First-principles data

DFT-LDA gives cesium hexabromotungstate(V) in R-3m, rhombohedral (+4.5% (0001) biaxial strain, out-of-plane dimension fixed) a lowest optical phonon frequency at Γ (imaginary shown as negative) of -26.62 cm⁻¹.